monoclinic BaSe2 (space group No. 15); r2SCAN + spin-orbit coupling (remark: The undoped crystal's own electrons and holes change the coefficient by 10 μV/K or more up to 10¹⁹ per cm³ at 900 K, and the second set's often at heavier doping and lower temperature too. Those values, of which some even have their sign reversed, hang on the gap, and on giving electrons and holes the same relaxation time. r2SCAN usually makes a gap too narrow. HSE06 gives these bands a gap of 1.58 eV); intrinsic charge-carrier density (ni, 600 K) 1.7e+16 cm⁻³; intrinsic charge-carrier density (ni, 900 K) 8.8e+17 cm⁻³
orthorhombic Cs2Ni3Se4 (space group No. 69); HSE06 + spin-orbit coupling; intrinsic charge-carrier density (ni, 900 K) 2.2e+15 cm⁻³
orthorhombic BaBi2O6 (space group No. 70); r2SCAN + spin-orbit coupling; intrinsic charge-carrier density (ni, 900 K) 7e+15 cm⁻³
PtAs2 (space group Pa-3); r2SCAN + spin-orbit coupling (remark: The undoped crystal's own electrons and holes change the coefficient by 10 μV/K or more up to 10¹⁹ per cm³ at 600 K and up to 10¹⁹ at 900 K, and the second set's often at heavier doping and lower temperature too. Those values hang on the gap, and on giving electrons and holes the same relaxation time. r2SCAN usually makes a gap too narrow. HSE06 gives these bands a gap of 0.64 eV); intrinsic charge-carrier density (ni, 300 K) 8.7e+15 cm⁻³; intrinsic charge-carrier density (ni, 600 K) 1.1e+18 cm⁻³; intrinsic charge-carrier density (ni, 900 K) 8.2e+18 cm⁻³
hexagonal Ba3Ir(CN)3 (space group No. 176); HSE06 + spin-orbit coupling; intrinsic charge-carrier density (ni, 600 K) 2.5e+15 cm⁻³; intrinsic charge-carrier density (ni, 900 K) 1.8e+17 cm⁻³
monoclinic Ag4HgGe2S7 (space group No. 9); r2SCAN + spin-orbit coupling (remark: The undoped crystal's own electrons and holes change the coefficient by 10 μV/K or more up to 10¹⁹ per cm³ at 900 K, and the second set's often at heavier doping and lower temperature too. Those values, of which some even have their sign reversed, hang on the gap, and on giving electrons and holes the same relaxation time. r2SCAN usually makes a gap too narrow. HSE06 gives these bands a gap of 1.62 eV); intrinsic charge-carrier density (ni, 600 K) 6.2e+15 cm⁻³; intrinsic charge-carrier density (ni, 900 K) 2.5e+17 cm⁻³
tetragonal CsAuBr3 perovskite (space group I4/mmm); r2SCAN + spin-orbit coupling (remark: The undoped crystal's own electrons and holes change the coefficient by 10 μV/K or more up to 10¹⁹ per cm³ at 600 K and up to 10¹⁹ at 900 K, and the second set's often at heavier doping and lower temperature too. Those values hang on the gap, and on giving electrons and holes the same relaxation time. r2SCAN usually makes a gap too narrow. HSE06 gives these bands a gap of 0.72 eV); intrinsic charge-carrier density (ni, 300 K) 1e+16 cm⁻³; intrinsic charge-carrier density (ni, 600 K) 1.4e+18 cm⁻³; intrinsic charge-carrier density (ni, 900 K) 9.9e+18 cm⁻³
monoclinic Ba5Bi2O2 (space group No. 12); r2SCAN + spin-orbit coupling (remark: The undoped crystal's own electrons and holes change the coefficient by 10 μV/K or more up to 10¹⁹ per cm³ at 900 K, and the second set's often at heavier doping and lower temperature too. Those values hang on the gap, and on giving electrons and holes the same relaxation time. r2SCAN usually makes a gap too narrow. HSE06 gives these bands a gap of 1.11 eV); intrinsic charge-carrier density (ni, 600 K) 1.9e+16 cm⁻³; intrinsic charge-carrier density (ni, 900 K) 9.1e+17 cm⁻³
In4As3P (space group P-43m); r2SCAN + spin-orbit coupling (remark: The undoped crystal's own electrons and holes change the coefficient by 10 μV/K or more up to 10¹⁸ per cm³ at 600 K and up to 10¹⁹ at 900 K, and the second set's often at heavier doping and lower temperature too. Those values, of which some even have their sign reversed, hang on the gap, and on giving electrons and holes the same relaxation time. r2SCAN usually makes a gap too narrow. HSE06 gives these bands a gap of 0.57 eV); intrinsic charge-carrier density (ni, 300 K) 5.2e+15 cm⁻³; intrinsic charge-carrier density (ni, 600 K) 2.7e+17 cm⁻³; intrinsic charge-carrier density (ni, 900 K) 1.4e+18 cm⁻³
Cu2HgGeSe2S2 (space group Fmm2); HSE06 + spin-orbit coupling; intrinsic charge-carrier density (ni, 600 K) 6.9e+15 cm⁻³; intrinsic charge-carrier density (ni, 900 K) 2.1e+17 cm⁻³
Sr2Mg2As3 (space group C2/m); r2SCAN + spin-orbit coupling (remark: The undoped crystal's own electrons and holes change the coefficient by 10 μV/K or more up to 10¹⁸ per cm³ at 600 K and up to 10¹⁹ at 900 K, and the second set's often at heavier doping and lower temperature too. Those values hang on the gap, and on giving electrons and holes the same relaxation time. r2SCAN usually makes a gap too narrow. HSE06 gives these bands a gap of 1.00 eV); intrinsic charge-carrier density (ni, 600 K) 1.1e+17 cm⁻³; intrinsic charge-carrier density (ni, 900 K) 2e+18 cm⁻³
ZnSnSbP (space group Cc); HSE06 + spin-orbit coupling; intrinsic charge-carrier density (ni, 600 K) 1.9e+15 cm⁻³; intrinsic charge-carrier density (ni, 900 K) 1e+17 cm⁻³
monoclinic BiInS (space group No. 12); HSE06 + spin-orbit coupling; intrinsic charge-carrier density (ni, 300 K) 2.4e+15 cm⁻³; intrinsic charge-carrier density (ni, 600 K) 4.4e+17 cm⁻³; intrinsic charge-carrier density (ni, 900 K) 3.4e+18 cm⁻³
tetragonal Ag2ZnO4 (space group No. 88); r2SCAN + spin-orbit coupling (remark: The undoped crystal's own electrons and holes change the coefficient by 10 μV/K or more up to 10¹⁹ per cm³ at 900 K, and the second set's often at heavier doping and lower temperature too. Those values, of which some even have their sign reversed, hang on the gap, and on giving electrons and holes the same relaxation time. r2SCAN usually makes a gap too narrow. HSE06 gives these bands a gap of 2.18 eV); intrinsic charge-carrier density (ni, 600 K) 5.7e+16 cm⁻³; intrinsic charge-carrier density (ni, 900 K) 3e+18 cm⁻³
LiBaGe2 (space group Pnma); r2SCAN + spin-orbit coupling (remark: The undoped crystal's own electrons and holes change the coefficient by 10 μV/K or more up to 10²¹ per cm³ at 300 K, up to 10²¹ at 600 K and up to 10²¹ at 900 K, and the second set's often at heavier doping and lower temperature too. Those values hang on the overlap, and on giving electrons and holes the same relaxation time. r2SCAN can close a real gap. HSE06 gives these bands no gap); intrinsic charge-carrier density (ni, 300 K) 2.1e+21 cm⁻³; intrinsic charge-carrier density (ni, 600 K) 2.1e+21 cm⁻³; intrinsic charge-carrier density (ni, 900 K) 2.2e+21 cm⁻³
monoclinic PbO2 (space group No. 12); HSE06 + spin-orbit coupling; intrinsic charge-carrier density (ni, 600 K) 5.4e+16 cm⁻³; intrinsic charge-carrier density (ni, 900 K) 1.3e+18 cm⁻³
stannite-type Cu2CdGeTe4; HSE06 + spin-orbit coupling; intrinsic charge-carrier density (ni, 300 K) 6.2e+14 cm⁻³; intrinsic charge-carrier density (ni, 600 K) 2.2e+17 cm⁻³; intrinsic charge-carrier density (ni, 900 K) 2.2e+18 cm⁻³
orthorhombic TiNiGe (space group No. 62); HSE06 + spin-orbit coupling; intrinsic charge-carrier density (ni, 300 K) 1.3e+20 cm⁻³; intrinsic charge-carrier density (ni, 600 K) 2.1e+20 cm⁻³; intrinsic charge-carrier density (ni, 900 K) 3.7e+20 cm⁻³
monoclinic Ca2Bi2O2Se3 (space group No. 12); r2SCAN + spin-orbit coupling (remark: The undoped crystal's own electrons and holes change the coefficient by 10 μV/K or more up to 10¹⁸ per cm³ at 900 K, and the second set's often at heavier doping and lower temperature too. Those values hang on the gap, and on giving electrons and holes the same relaxation time. r2SCAN usually makes a gap too narrow. HSE06 gives these bands a gap of 0.97 eV); intrinsic charge-carrier density (ni, 600 K) 2.6e+16 cm⁻³; intrinsic charge-carrier density (ni, 900 K) 7.9e+17 cm⁻³
MgTiIrGa (space group F-43m); r2SCAN + spin-orbit coupling (remark: The undoped crystal's own electrons and holes change the coefficient by 10 μV/K or more up to 10¹⁸ per cm³ at 900 K, and the second set's often at heavier doping and lower temperature too. Those values hang on the gap, and on giving electrons and holes the same relaxation time. HSE06 gives these bands a gap of 1.49 eV); intrinsic charge-carrier density (ni, 600 K) 1e+16 cm⁻³; intrinsic charge-carrier density (ni, 900 K) 9.6e+17 cm⁻³
monoclinic Ga2Se2S (space group No. 9); r2SCAN + spin-orbit coupling; intrinsic charge-carrier density (ni, 900 K) 2.9e+15 cm⁻³
hexagonal Ba3BiN (space group No. 194); HSE06 + spin-orbit coupling; intrinsic charge-carrier density (ni, 600 K) 1.8e+15 cm⁻³; intrinsic charge-carrier density (ni, 900 K) 1.1e+17 cm⁻³
tetragonal MgCd4Te5 (space group No. 119); HSE06 + spin-orbit coupling; intrinsic charge-carrier density (ni, 900 K) 1.1e+15 cm⁻³
TbSb (space group Fm-3m); r2SCAN + spin-orbit coupling (remark: The undoped crystal's own electrons and holes change the coefficient by 10 μV/K or more up to 10²¹ per cm³ at 300 K, up to 10²¹ at 600 K and up to 10²¹ at 900 K, and the second set's often at heavier doping and lower temperature too. Those values, of which some even have their sign reversed, hang on the overlap, and on giving electrons and holes the same relaxation time. r2SCAN can close a real gap. In the DFT code and without spin-orbit coupling, HSE06 gives these bands no gap); intrinsic charge-carrier density (ni, 300 K) 4.7e+20 cm⁻³; intrinsic charge-carrier density (ni, 600 K) 4.9e+20 cm⁻³; intrinsic charge-carrier density (ni, 900 K) 5.2e+20 cm⁻³